Relaxed structures from a DFT study of Cl substituting for Co at the coincidence interface of B20 CoSi(001) with Ti(0001)

They can include metastable forms and reference structures, such as a clean host or a free molecule. Learned potentials proposed many of the starting structures, and made any amorphous part.

A periodic cell (ClCo71Si72Ti60), relaxed in r2SCAN with the first 39 atoms held:
204
Lattice="8.7644 0 0 -4.3822 13.1466 0 -0.5568 0.8516 22.4265" pbc="T T T"
Ti 0.111 4.222 18.52
Ti 4.551 6.603 18.522
Ti 4.428 11.947 18.452
Ti 4.497 1.356 18.684
Ti 0.084 9.249 18.672
Ti 2.911 4.484 18.986
Ti -1.334 6.698 18.956
Ti -2.708 9.281 19.018
Ti 7.466 1.507 19.138
Ti 1.796 1.921 19.108
Ti 3.014 9.566 19.143
Ti 6.134 4.07 19.152
Ti 1.827 7.018 19.178
Ti 1.752 12.111 19.162
Ti -1.797 12.254 19.228
Si -0.18 3.221 20.836
Si 4.22 3.202 20.804
Co 0.727 5.451 20.755
Co 5.112 5.558 20.763
Si 4.209 7.787 20.784
Co 0.681 0.978 20.904
Co 5.21 1.097 20.881
Si -0.12 7.792 20.871
Co 0.829 9.996 20.851
Co 5.079 10.062 20.914
Si 4.046 12.08 20.899
Si -0.081 12.095 21.037
Si 2.914 1.052 21.503
Si -1.48 5.448 21.462
Si 2.891 5.506 21.492
Si -1.456 9.915 21.501
Co 2.01 3.299 21.65
Co -2.36 7.752 21.628
Co 6.377 3.297 21.727
Co 2.012 7.764 21.725
Si 7.277 1.048 21.767
Si 2.903 9.891 21.763
Co -2.349 12.098 21.817
Co 1.991 12.1 21.922
Co 0.377 5.928 0.529
Co 4.765 5.956 0.514
Co 4.75 1.532 0.559
Co 0.411 1.555 0.604
Si 1.26 3.792 0.567
Si 5.628 3.803 0.573
Si 1.247 8.18 0.645
Si 5.659 8.196 0.613
Co 0.37 10.287 0.667
Co 4.773 10.357 0.679
Si -3.114 12.55 0.709
Si 1.232 12.568 0.726
Si 2.628 1.614 1.419
Co 3.5 3.751 1.446
Si -1.764 5.979 1.355
Si 2.629 5.973 1.398
Si 7.001 1.621 1.454
Co -0.88 3.749 1.462
Co -0.89 8.123 1.49
Co 3.509 8.124 1.515
Si -1.755 10.363 1.486
Si 2.632 10.367 1.545
Co -0.888 12.532 1.548
Co 3.499 12.532 1.581
Co 1.307 4.672 2.738
Co 5.683 4.679 2.731
Co 1.305 0.326 2.815
Co 5.68 0.325 2.816
Si 0.434 2.457 2.824
Si 4.807 2.456 2.817
Si 0.43 6.802 2.788
Si 4.825 6.807 2.795
Co 1.298 9.043 2.796
Co 5.683 9.051 2.787
Si 0.429 11.214 2.865
Si 4.825 11.22 2.877
Si -0.938 4.638 3.605
Si 3.451 4.635 3.609
Si -0.934 9.017 3.631
Si 3.454 9.016 3.65
Si 3.441 0.283 3.669
Si 7.825 0.284 3.686
Co 2.579 2.511 3.69
Co 6.953 2.512 3.695
Co -1.81 6.864 3.656
Co 2.574 6.864 3.659
Co -1.807 11.278 3.712
Co 2.57 11.278 3.728
Co 0.385 5.955 4.934
Co 4.771 5.958 4.946
Co 0.382 1.611 4.995
Co 4.764 1.609 4.992
Si 1.256 3.827 5.014
Si 5.636 3.828 5.019
Si 1.26 8.202 4.989
Si 5.642 8.201 4.995
Co 0.381 10.36 4.98
Co 4.767 10.361 4.989
Si 1.255 12.618 5.05
Si -3.125 12.618 5.055
Si -1.755 6.013 5.8
Si 2.632 6.011 5.795
Co -0.885 8.174 5.833
Co 3.497 8.165 5.848
Si -1.756 10.432 5.836
Si 2.639 10.423 5.84
Si 2.621 1.668 5.867
Si 7.005 1.666 5.869
Co -0.884 3.785 5.891
Co 3.499 3.788 5.89
Co -0.894 12.588 5.905
Co 3.492 12.581 5.919
Co 1.319 4.727 7.147
Si 0.445 6.863 7.145
Co -3.086 9.103 7.114
Co 1.318 9.103 7.113
Co 1.305 0.362 7.201
Co 5.696 0.355 7.196
Co 5.692 4.71 7.161
Si 4.819 6.855 7.189
Si 0.436 11.27 7.196
Si 4.815 11.275 7.243
Si 0.433 2.5 7.279
Si 4.816 2.492 7.272
Si -0.942 9.053 7.948
Si -0.941 4.69 8.02
Si 3.461 4.703 8.036
Co -1.786 6.923 7.983
Co 2.606 6.924 8.003
Si 3.461 9.051 7.992
Co 2.583 2.564 8.123
Co 6.957 2.557 8.146
Co -1.822 11.326 8.062
Co 2.575 11.285 8.061
Si -0.943 13.446 8.073
Si 3.45 13.445 8.09
Co 0.379 6.041 9.265
Co 4.797 6.041 9.345
Si 1.306 8.248 9.313
Si 5.672 8.253 9.341
Co 0.349 10.348 9.256
Co 4.738 10.346 9.337
Co 0.371 1.637 9.445
Co 4.75 1.583 9.422
Si 1.275 3.954 9.502
Si 1.248 12.556 9.482
Si 5.637 3.84 9.579
Si -3.104 12.633 9.617
Si -1.772 10.279 10.124
Si -1.771 6.138 10.169
Si 2.642 6.22 10.218
Co -0.793 8.179 10.204
Si 2.466 10.398 10.237
Si 2.606 1.652 10.265
Si 6.956 1.674 10.31
Co -0.871 3.887 10.307
Co 3.447 3.972 10.283
Co -0.887 12.524 10.304
Co 3.469 12.464 10.257
Ti 4.901 7.437 11.663
Ti 1.576 8.23 11.836
Ti 0.21 5.611 11.892
Ti -0.013 0.535 12.036
Ti 4.503 2.623 12.016
Ti 1.395 3.065 12.045
Ti 5.586 5.028 11.989
Ti 0.043 10.761 11.969
Ti -3.087 11.267 11.988
Ti 1.242 13.361 12.024
Ti -1.209 8.277 12.431
Cl 4.162 9.437 12.446
Ti 7.387 3.099 12.529
Ti -1.471 13.545 12.517
Ti 3.018 5.663 12.624
Ti 2.814 11.295 12.682
Ti -1.514 6.213 14.196
Ti 7.221 1.01 14.314
Ti 2.962 3.634 14.334
Ti 1.158 6.78 14.291
Ti -3.06 9.358 14.286
Ti 1.2 1.523 14.372
Ti 5.595 4.017 14.445
Ti 2.927 8.875 14.396
Ti -1.46 11.537 14.357
Ti 1.09 12.045 14.471
Ti 0.264 4.174 14.603
Ti 4.701 6.703 14.643
Ti 4.565 1.474 14.747
Ti 0.28 9.431 14.653
Ti -4.092 12.103 14.735
Ti 2.833 5.667 16.382
Ti -1.565 8.212 16.424
Ti 7.221 2.972 16.494
Ti 2.754 10.87 16.459
Ti -1.609 13.498 16.578
Ti 1.863 3.072 16.715
Ti 6.29 5.578 16.714
Ti 0.204 6.136 16.726
Ti 0.174 0.897 16.809
Ti 1.84 8.306 16.765
Ti 4.496 8.707 16.756
Ti -2.538 10.853 16.764
Ti 1.888 13.53 16.802
Ti 4.505 3.471 16.874
Ti 0.095 11.381 16.919

A periodic cell (Co72Si72Ti60), relaxed in r2SCAN with the first 39 atoms held:
204
Lattice="8.7644 0 0 -4.3822 13.1466 0 -0.5568 0.8516 22.4265" pbc="T T T"
Ti 0.111 4.222 18.52
Ti 4.551 6.603 18.522
Ti 4.428 11.947 18.452
Ti 4.497 1.356 18.684
Ti 0.084 9.249 18.672
Ti 2.911 4.484 18.986
Ti -1.334 6.698 18.956
Ti -2.708 9.281 19.018
Ti 7.466 1.507 19.138
Ti 1.796 1.921 19.108
Ti 3.014 9.566 19.143
Ti 6.134 4.07 19.152
Ti 1.827 7.018 19.178
Ti 1.752 12.111 19.162
Ti -1.797 12.254 19.228
Si -0.18 3.221 20.836
Si 4.22 3.202 20.804
Co 0.727 5.451 20.755
Co 5.112 5.558 20.763
Si 4.209 7.787 20.784
Co 0.681 0.978 20.904
Co 5.21 1.097 20.881
Si -0.12 7.792 20.871
Co 0.829 9.996 20.851
Co 5.079 10.062 20.914
Si 4.046 12.08 20.899
Si -0.081 12.095 21.037
Si 2.914 1.052 21.503
Si -1.48 5.448 21.462
Si 2.891 5.506 21.492
Si -1.456 9.915 21.501
Co 2.01 3.299 21.65
Co -2.36 7.752 21.628
Co 6.377 3.297 21.727
Co 2.012 7.764 21.725
Si 7.277 1.048 21.767
Si 2.903 9.891 21.763
Co -2.349 12.098 21.817
Co 1.991 12.1 21.922
Co 0.382 5.928 0.533
Co 4.77 5.955 0.517
Co 4.755 1.531 0.562
Co 0.417 1.554 0.607
Si 1.266 3.793 0.573
Si 5.634 3.803 0.579
Si 5.666 8.197 0.618
Si 1.253 8.18 0.65
Co 0.376 10.286 0.67
Co 4.779 10.357 0.682
Si -3.107 12.551 0.714
Si 1.238 12.568 0.731
Si 2.636 1.615 1.424
Si -1.756 5.98 1.36
Si 2.638 5.974 1.402
Si 7.009 1.622 1.459
Co -0.872 3.749 1.471
Co 3.508 3.75 1.454
Co -0.882 8.122 1.499
Co 3.518 8.123 1.521
Si -1.746 10.364 1.491
Si 2.641 10.368 1.549
Co -0.88 12.53 1.557
Co 3.508 12.532 1.587
Co 1.319 4.673 2.747
Co 5.696 4.68 2.739
Co 1.32 0.326 2.824
Co 5.694 0.325 2.825
Si 0.446 2.457 2.832
Si 4.82 2.456 2.825
Si 0.442 6.802 2.797
Si 4.84 6.809 2.805
Co 1.312 9.043 2.804
Co 5.698 9.051 2.797
Si 0.443 11.214 2.874
Si 4.84 11.22 2.885
Si -0.926 4.64 3.616
Si 3.466 4.637 3.619
Si -0.919 9.017 3.643
Si 3.457 0.281 3.681
Si 7.84 0.283 3.696
Co 2.593 2.511 3.7
Co 6.967 2.513 3.705
Co -1.796 6.867 3.67
Co 2.589 6.864 3.668
Si 3.473 9.017 3.659
Co -1.791 11.278 3.725
Co 2.587 11.278 3.737
Co 0.399 5.957 4.948
Co 0.399 1.61 5.005
Co 4.785 1.607 5.003
Si 1.272 3.829 5.026
Si 5.655 3.832 5.033
Co 4.792 5.961 4.958
Si 1.278 8.201 4.998
Si 5.667 8.206 5.019
Co 0.399 10.359 4.99
Co 4.794 10.362 5.002
Si -3.102 12.618 5.069
Si 1.276 12.616 5.064
Si -1.74 6.021 5.824
Si 2.655 6.012 5.805
Si 2.668 10.424 5.85
Si 2.643 1.667 5.877
Si 7.024 1.665 5.881
Co -0.869 3.789 5.906
Co 3.521 3.788 5.9
Co -0.868 8.174 5.857
Co 3.528 8.164 5.854
Si -1.733 10.429 5.854
Co -0.867 12.582 5.927
Co 3.517 12.576 5.936
Co 1.352 9.103 7.107
Co 1.334 0.364 7.216
Co 5.726 0.35 7.216
Co 1.338 4.728 7.156
Co 5.712 4.722 7.183
Si 0.461 6.862 7.16
Si 4.853 6.873 7.227
Co -3.045 9.103 7.156
Si 0.472 11.263 7.221
Si 0.454 2.502 7.286
Si 4.839 2.493 7.285
Si 4.852 11.275 7.263
Si -0.928 4.695 8.041
Si 3.49 4.704 8.041
Co -1.779 6.943 8.041
Co 2.643 6.92 7.999
Si -0.898 9.062 7.974
Si 3.514 9.052 7.992
Co 2.604 2.562 8.13
Co -1.781 11.32 8.084
Co 2.616 11.263 8.094
Si -0.913 13.446 8.092
Si 3.48 13.436 8.105
Co 6.977 2.558 8.158
Co 0.401 6.04 9.279
Si 1.359 8.233 9.275
Co 0.452 10.332 9.3
Co 0.397 1.635 9.448
Co 4.776 1.587 9.438
Co 4.797 6.052 9.391
Co 4.813 10.343 9.374
Si 1.289 3.944 9.512
Si 1.296 12.552 9.51
Si 5.659 3.843 9.605
Si 5.679 8.251 9.574
Si -3.06 12.638 9.637
Si -1.701 10.3 10.132
Si 2.587 6.132 10.198
Si -1.761 6.169 10.213
Co -0.729 8.182 10.162
Si 2.623 1.656 10.283
Si 6.977 1.666 10.311
Co -0.852 3.869 10.316
Co 3.469 3.948 10.27
Si 2.591 10.32 10.278
Co -0.833 12.54 10.33
Co 3.499 12.467 10.275
Co 4.262 9.474 11.681
Ti 4.405 7.428 11.806
Ti 1.453 8.195 11.787
Ti -0.018 0.559 12.035
Ti 4.483 2.633 12.042
Ti 5.54 5.082 11.992
Ti 0.09 5.577 11.955
Ti 0.058 10.762 11.99
Ti -3.019 11.289 12.044
Ti 1.37 3.076 12.057
Ti 1.297 13.342 12.054
Ti -1.641 8.455 12.24
Ti 7.355 3.095 12.537
Ti -1.426 13.533 12.54
Ti 2.857 5.499 12.635
Ti 2.922 11.175 12.68
Ti -1.569 6.294 14.144
Ti 2.888 8.882 14.202
Ti -3.281 9.414 14.221
Ti 7.241 1.02 14.343
Ti 1.14 6.795 14.303
Ti 1.205 1.495 14.375
Ti 2.947 3.584 14.373
Ti 5.58 4.043 14.433
Ti -1.479 11.522 14.374
Ti 1.113 12.001 14.449
Ti 0.24 4.197 14.599
Ti 4.623 6.719 14.637
Ti 0.204 9.392 14.568
Ti 4.599 1.455 14.749
Ti -4.123 12.08 14.732
Ti 2.803 5.659 16.395
Ti -1.621 8.238 16.413
Ti 2.753 10.858 16.428
Ti 7.211 2.969 16.495
Ti -1.595 13.494 16.577
Ti 1.848 3.064 16.723
Ti 6.267 5.589 16.694
Ti 0.174 6.156 16.718
Ti 1.824 8.314 16.711
Ti 4.465 8.72 16.741
Ti 0.175 0.885 16.809
Ti -2.555 10.857 16.767
Ti 1.889 13.513 16.799
Ti 4.502 3.47 16.876
Ti 0.091 11.362 16.9

A periodic cell (ClCo71Si72Ti60), relaxed in r2SCAN with the first 39 atoms held:
204
Lattice="8.7644 0 0 -4.3822 13.1466 0 -0.5568 0.8516 22.4265" pbc="T T T"
Ti 0.111 4.222 18.52
Ti 4.551 6.603 18.522
Ti 4.428 11.947 18.452
Ti 4.497 1.356 18.684
Ti 0.084 9.249 18.672
Ti 2.911 4.484 18.986
Ti -1.334 6.698 18.956
Ti -2.708 9.281 19.018
Ti 7.466 1.507 19.138
Ti 1.796 1.921 19.108
Ti 3.014 9.566 19.143
Ti 6.134 4.07 19.152
Ti 1.827 7.018 19.178
Ti 1.752 12.111 19.162
Ti -1.797 12.254 19.228
Si -0.18 3.221 20.836
Si 4.22 3.202 20.804
Co 0.727 5.451 20.755
Co 5.112 5.558 20.763
Si 4.209 7.787 20.784
Co 0.681 0.978 20.904
Co 5.21 1.097 20.881
Si -0.12 7.792 20.871
Co 0.829 9.996 20.851
Co 5.079 10.062 20.914
Si 4.046 12.08 20.899
Si -0.081 12.095 21.037
Si 2.914 1.052 21.503
Si -1.48 5.448 21.462
Si 2.891 5.506 21.492
Si -1.456 9.915 21.501
Co 2.01 3.299 21.65
Co -2.36 7.752 21.628
Co 6.377 3.297 21.727
Co 2.012 7.764 21.725
Si 7.277 1.048 21.767
Si 2.903 9.891 21.763
Co -2.349 12.098 21.817
Co 1.991 12.1 21.922
Co 0.373 5.914 0.528
Co 4.761 5.943 0.514
Co 0.41 1.54 0.604
Co 4.746 1.517 0.559
Si 1.254 3.777 0.566
Si 5.621 3.787 0.573
Si 1.243 8.166 0.646
Si 5.654 8.181 0.614
Co 0.368 10.273 0.666
Co 4.77 10.344 0.68
Si -3.119 12.534 0.71
Si 1.227 12.552 0.729
Si 2.623 1.587 1.419
Co 3.495 3.725 1.443
Si -1.77 5.956 1.354
Si 2.623 5.951 1.396
Si 6.994 1.595 1.454
Co -0.885 3.723 1.461
Co -0.894 8.099 1.49
Co 3.504 8.101 1.515
Si -1.76 10.338 1.485
Si 2.626 10.343 1.544
Co -0.891 12.504 1.551
Co 3.496 12.507 1.582
Co 1.297 4.637 2.737
Co 5.673 4.645 2.729
Co 1.3 0.289 2.82
Co 5.673 0.289 2.823
Si 0.423 2.418 2.824
Si 4.796 2.418 2.818
Si 0.42 6.769 2.788
Si 4.816 6.775 2.797
Co 1.292 9.012 2.799
Co 5.677 9.019 2.79
Si 0.421 11.178 2.871
Si 4.817 11.183 2.882
Si -0.954 4.593 3.601
Si 3.438 4.59 3.605
Si -0.944 8.974 3.635
Si 3.433 0.231 3.675
Si 7.814 0.233 3.691
Co 2.571 2.46 3.691
Co 6.941 2.463 3.697
Co -1.82 6.824 3.657
Co 2.564 6.822 3.662
Si 3.447 8.973 3.655
Co -1.813 11.23 3.72
Co 2.564 11.232 3.734
Co 0.369 5.901 4.929
Co 4.758 5.905 4.939
Co 0.37 1.548 4.99
Co 4.751 1.549 4.996
Si 1.237 3.769 5
Si 5.615 3.772 5.015
Si 1.248 8.151 4.989
Si 5.631 8.153 5.006
Co 0.368 10.306 4.985
Co 4.761 10.309 4.995
Si -3.137 12.552 5.061
Si 1.243 12.555 5.057
Si 2.621 5.944 5.79
Si -1.782 5.95 5.795
Co -0.905 8.114 5.841
Si -1.77 10.364 5.849
Si 2.629 10.361 5.846
Si 2.608 1.591 5.862
Si 6.989 1.594 5.867
Co -0.905 3.719 5.87
Co 3.479 3.716 5.877
Co 3.491 8.111 5.851
Co -0.9 12.507 5.916
Co 3.486 12.503 5.93
Co 1.29 4.635 7.13
Si 0.42 6.79 7.117
Co -3.089 9.038 7.147
Co 1.306 9.039 7.109
Co 1.302 0.276 7.201
Co 5.69 0.276 7.205
Co 5.653 4.642 7.155
Si 4.792 6.788 7.192
Si 0.43 11.188 7.227
Si 0.406 2.406 7.251
Si 4.793 2.421 7.285
Si 4.81 11.187 7.282
Si -0.991 4.589 7.991
Si 3.41 4.585 8.043
Co 2.569 6.825 7.958
Co -1.834 6.862 7.989
Si -0.951 8.982 7.972
Si 3.464 8.99 7.998
Co 2.557 2.463 8.124
Co 6.94 2.465 8.143
Co -1.822 11.227 8.105
Co 2.583 11.187 8.094
Si 3.438 13.35 8.097
Si -0.944 13.355 8.074
Co 0.335 5.926 9.201
Co 4.665 5.9 9.335
Si 1.268 8.159 9.274
Co 0.368 10.248 9.309
Co 0.373 1.518 9.413
Co 4.776 1.494 9.419
Si 1.191 3.81 9.416
Co 4.779 10.267 9.435
Si 5.663 8.127 9.485
Si 1.265 12.456 9.486
Si 5.567 3.764 9.59
Si -3.104 12.507 9.651
Si -1.785 6.008 10.094
Co 3.456 8.051 10.119
Si 2.615 1.468 10.227
Si 2.401 6.105 10.181
Co -0.799 8.048 10.185
Si -1.752 10.179 10.199
Si 6.997 1.578 10.317
Co -0.919 3.777 10.272
Si 2.535 10.239 10.292
Co -0.864 12.443 10.303
Co 3.465 12.399 10.3
Ti 4.85 2.455 11.899
Ti 1.332 2.996 11.938
Cl 3.353 4.148 11.932
Ti 5.524 5.308 11.95
Ti 0.089 5.674 11.896
Ti 1.386 8.357 11.883
Ti 0.127 10.777 11.984
Ti 1.356 13.21 12.022
Ti 0.075 0.464 12.06
Ti 4.49 8.456 12.086
Ti -3.022 11.183 12.128
Ti -1.409 8.521 12.414
Ti 7.414 3.195 12.523
Ti -1.372 13.554 12.524
Ti 3.028 11.124 12.631
Ti 2.911 6.28 12.712
Ti -1.51 6.337 14.188
Ti 7.273 1.079 14.294
Ti 1.25 1.574 14.349
Ti 3.011 3.726 14.253
Ti 2.881 8.965 14.284
Ti 5.657 4.134 14.413
Ti 1.054 6.905 14.354
Ti -3.141 9.503 14.353
Ti -1.418 11.632 14.391
Ti 1.194 12.044 14.454
Ti 0.304 4.24 14.598
Ti 4.653 1.534 14.704
Ti 4.699 6.868 14.654
Ti 0.22 9.503 14.694
Ti -4.116 12.13 14.713
Ti 2.834 5.705 16.368
Ti 7.241 3.005 16.476
Ti -1.581 8.255 16.46
Ti 2.774 10.905 16.476
Ti -1.564 13.562 16.571
Ti 1.878 3.112 16.694
Ti 6.281 5.613 16.702
Ti 0.202 0.92 16.799
Ti 4.515 3.498 16.838
Ti 0.207 6.172 16.751
Ti 1.856 8.342 16.765
Ti 4.494 8.77 16.799
Ti -2.52 10.917 16.783
Ti 1.914 13.562 16.79
Ti 0.112 11.421 16.918

A periodic cell (ClCo71Si72Ti60), relaxed in r2SCAN with the first 39 atoms held:
204
Lattice="8.7644 0 0 -4.3822 13.1466 0 -0.5568 0.8516 22.4265" pbc="T T T"
Ti 0.111 4.222 18.52
Ti 4.551 6.603 18.522
Ti 4.428 11.947 18.452
Ti 4.497 1.356 18.684
Ti 0.084 9.249 18.672
Ti 2.911 4.484 18.986
Ti -1.334 6.698 18.956
Ti -2.708 9.281 19.018
Ti 7.466 1.507 19.138
Ti 1.796 1.921 19.108
Ti 3.014 9.566 19.143
Ti 6.134 4.07 19.152
Ti 1.827 7.018 19.178
Ti 1.752 12.111 19.162
Ti -1.797 12.254 19.228
Si -0.18 3.221 20.836
Si 4.22 3.202 20.804
Co 0.727 5.451 20.755
Co 5.112 5.558 20.763
Si 4.209 7.787 20.784
Co 0.681 0.978 20.904
Co 5.21 1.097 20.881
Si -0.12 7.792 20.871
Co 0.829 9.996 20.851
Co 5.079 10.062 20.914
Si 4.046 12.08 20.899
Si -0.081 12.095 21.037
Si 2.914 1.052 21.503
Si -1.48 5.448 21.462
Si 2.891 5.506 21.492
Si -1.456 9.915 21.501
Co 2.01 3.299 21.65
Co -2.36 7.752 21.628
Co 6.377 3.297 21.727
Co 2.012 7.764 21.725
Si 7.277 1.048 21.767
Si 2.903 9.891 21.763
Co -2.349 12.098 21.817
Co 1.991 12.1 21.922
Co 0.378 5.905 0.525
Co 4.765 5.934 0.512
Co 0.415 1.527 0.602
Co 4.75 1.504 0.558
Si 1.256 3.766 0.563
Si 5.623 3.776 0.57
Si 1.246 8.158 0.647
Si 5.657 8.173 0.614
Co 0.371 10.264 0.666
Co 4.773 10.334 0.682
Si -3.118 12.521 0.712
Si 1.228 12.54 0.732
Si -1.765 5.94 1.349
Si 2.625 1.566 1.419
Co 3.5 3.704 1.44
Si 2.627 5.935 1.391
Si 6.996 1.574 1.453
Co -0.878 3.702 1.457
Co -0.89 8.085 1.489
Co 3.509 8.088 1.513
Si -1.757 10.323 1.485
Si 2.628 10.329 1.544
Co -0.888 12.483 1.554
Co 3.499 12.487 1.584
Co 1.306 4.61 2.731
Co 5.682 4.617 2.723
Co 1.306 0.258 2.827
Co 5.68 0.257 2.829
Si 0.428 2.386 2.823
Si 4.802 2.386 2.815
Si 0.428 6.747 2.78
Si 4.824 6.752 2.788
Co 1.298 8.992 2.801
Co 5.683 8.999 2.793
Si 0.425 11.154 2.88
Si 4.821 11.159 2.89
Si -0.944 4.558 3.59
Si 3.446 4.555 3.595
Co -1.811 6.794 3.648
Si -0.936 8.947 3.637
Si 3.438 0.191 3.682
Si 7.817 0.193 3.7
Co 2.579 2.417 3.69
Co 6.951 2.42 3.692
Co 2.573 6.795 3.651
Si 3.453 8.947 3.656
Co -1.806 11.196 3.73
Co 2.569 11.198 3.745
Co 0.384 5.865 4.91
Co 4.773 5.867 4.922
Co 0.382 1.499 4.994
Co 4.765 1.5 4.991
Si 1.248 3.723 4.981
Si 5.628 3.727 4.993
Si 1.258 8.118 4.985
Si 5.642 8.118 4.999
Co 0.374 10.271 5.001
Co 4.769 10.271 5.005
Si -3.131 12.508 5.075
Si 1.246 12.508 5.078
Co -0.89 3.658 5.85
Si -1.761 5.903 5.77
Si 2.631 5.9 5.763
Co -0.89 8.069 5.835
Co 3.5 8.065 5.849
Si 2.621 1.533 5.867
Si 6.991 1.534 5.87
Co 3.501 3.662 5.854
Si -1.759 10.322 5.863
Si 2.633 10.32 5.863
Co -0.897 12.456 5.938
Co 3.489 12.454 5.947
Co 1.312 4.575 7.095
Co 5.692 4.581 7.122
Si 0.445 6.728 7.102
Co -3.066 8.983 7.147
Co 1.324 8.982 7.119
Si 0.423 2.349 7.241
Si 4.825 6.734 7.156
Co -3.085 13.362 7.23
Co 1.297 13.361 7.229
Si 4.811 2.353 7.269
Si 0.429 11.144 7.279
Si 4.806 11.121 7.287
Si -0.955 4.52 7.952
Si 3.462 4.55 7.967
Co 2.599 6.729 7.952
Co -1.798 6.794 7.963
Si -0.926 8.908 7.971
Si 3.469 8.897 8.009
Co 2.597 2.409 8.094
Co 6.938 2.409 8.142
Si -0.954 13.298 8.125
Si 3.412 13.297 8.119
Co 2.579 11.124 8.151
Co -1.824 11.172 8.178
Co 0.369 5.831 9.175
Co 4.795 5.847 9.275
Si 1.3 8.038 9.261
Co 0.4 10.138 9.331
Co 0.367 1.495 9.421
Si 1.256 3.742 9.383
Co 4.786 10.142 9.415
Co 4.706 1.442 9.461
Si 5.683 8 9.484
Si -3.215 12.463 9.509
Si 5.652 3.725 9.584
Si 1.195 12.359 9.614
Si -1.71 5.872 10.04
Co 3.471 7.868 10.131
Co 3.447 3.855 10.195
Si 2.421 5.87 10.181
Co -0.759 7.914 10.191
Si -1.751 9.965 10.191
Si 6.933 1.558 10.327
Co -0.844 3.693 10.277
Si 2.626 10.087 10.318
Co 3.444 12.336 10.331
Si 2.603 1.689 10.352
Ti 0.119 0.64 11.947
Ti 5.48 5.433 11.901
Ti 1.474 8.127 11.856
Ti 0.395 10.563 11.852
Ti 4.582 2.797 12.018
Ti 1.399 3.267 12.032
Ti 0.08 5.679 11.973
Ti -3.134 11.164 11.996
Cl -1.078 12.31 11.955
Ti 4.513 8.411 12.067
Ti 1.154 13.39 12.055
Ti -1.353 8.514 12.435
Ti 7.352 3.263 12.517
Ti 2.965 5.9 12.61
Ti 2.973 11.276 12.592
Ti 2.858 1.137 13.02
Ti -1.526 6.418 14.188
Ti 2.896 9.048 14.248
Ti 7.215 1.095 14.28
Ti 2.937 3.759 14.307
Ti 1.149 6.901 14.34
Ti -3.138 9.559 14.317
Ti -1.412 11.687 14.31
Ti 5.581 4.251 14.379
Ti 0.964 1.737 14.48
Ti 1.202 12.111 14.495
Ti 0.214 4.355 14.633
Ti 4.644 6.917 14.602
Ti 0.262 9.535 14.647
Ti -4.091 12.181 14.695
Ti 4.708 1.642 14.856
Ti 2.837 5.739 16.385
Ti -1.568 8.303 16.433
Ti 7.202 3.032 16.467
Ti 2.786 10.926 16.461
Ti -1.598 13.581 16.551
Ti 1.87 3.137 16.73
Ti 6.287 5.671 16.681
Ti 1.864 8.376 16.741
Ti 0.212 6.219 16.759
Ti 4.502 8.785 16.78
Ti -2.521 10.939 16.765
Ti 1.914 13.572 16.819
Ti 0.178 0.935 16.852
Ti 4.517 3.57 16.887
Ti 0.105 11.434 16.901
